DFT-r2SCAN run on La8PdGa2 (space group C2/m) finished: width of hyperbolic range = 0.00 eV, mean interband ε2 from 800 to 2500 nm = 52
DFT-r2SCAN run on AuPd2Te3 (space group #164) finished: width of hyperbolic range = 0.00 eV, mean interband ε2 from 800 to 2500 nm = 46
DFT-r2SCAN run on NiB (space group #19) finished: width of hyperbolic range = 0.00 eV, mean interband ε2 from 800 to 2500 nm = 42
DFT-r2SCAN run on Al6Rh5Mg (space group #71) finished: width of hyperbolic range = 0.00 eV, mean interband ε2 from 800 to 2500 nm = 39
DFT-r2SCAN run on Sr2Mg6Ag3 (space group P-62m) finished: width of hyperbolic range = 0.00 eV, mean interband ε2 from 800 to 2500 nm = 35
DFT-r2SCAN run on Sn2AgRhLa (space group #129) finished: width of hyperbolic range = 0.00 eV, mean interband ε2 from 800 to 2500 nm = 27
DFT-r2SCAN run on Al2NiTi (space group #123) finished: width of hyperbolic range = 0.00 eV, mean interband ε2 from 800 to 2500 nm = 35
r²SCAN+rVV10 run on Ba4AsI2Cl (space group P2/m) finished: width of hyperbolic range = 0.00 eV, mean interband ε2 from 800 to 2500 nm = 4.1
DFT-r2SCAN run on Cu5Mg7La (space group #44) finished: width of hyperbolic range = 0.00 eV, mean interband ε2 from 800 to 2500 nm = 55
DFT-r2SCAN run on Ag3Zn2Ga (space group Cmcm) finished: width of hyperbolic range = 0.00 eV, mean interband ε2 from 800 to 2500 nm = 68
r²SCAN+rVV10 run on BiNiBa2N (space group #123) finished: width of hyperbolic range = 1.67 eV, mean interband ε2 from 800 to 2500 nm = 3.3
DFT-r2SCAN run on Ba2Pd8As (space group Amm2) finished: width of hyperbolic range = 0.00 eV, mean interband ε2 from 800 to 2500 nm = 31
DFT-r2SCAN run on AgCaSr2Ba (space group #123) finished: width of hyperbolic range = 0.00 eV, mean interband ε2 from 800 to 2500 nm = 26
DFT-r2SCAN run on AlAuHf2 (space group #38) finished: width of hyperbolic range = 0.00 eV, mean interband ε2 from 800 to 2500 nm = 28
DFT-r2SCAN run on Sn2PtNi (space group #164) finished: width of hyperbolic range = 0.00 eV, mean interband ε2 from 800 to 2500 nm = 21
DFT-r2SCAN run on Cu2Zr3 (space group #123) finished: width of hyperbolic range = 0.00 eV, mean interband ε2 from 800 to 2500 nm = 46